{"compound": "monoclinic HfO2", "space_group": "P21/c", "system": "Ba on Hf's site next to Ta on Hf's site", "method": "HSE06", "remark": "the host may rearrange around Ba_Hf–Ta_Hf(+2); a lower state of Ba_Hf–Ta_Hf(+2) may be missing", "total magnetic moment in charge state +2 [μ_B]": 1}